NdFeO3 (space group Pnma) was studied in r²SCAN+U, with HSE06's ε∞, where its highest vibration at Γ, with the longitudinal shift equals 659 cm⁻¹ and its static birefringence equals 0.225.